First-principles data

| crystal | symmetry | theory | remark | mixing enthalpy with respect to R-3m GeP and R-3m SnP [meV atom⁻¹] |
|---|---|---|---|---|
| monoclinic ordered Sn0.625Ge0.375P | Cm | LDA | doubtful: it includes the strain energy of another functional's geometry | 18.38 |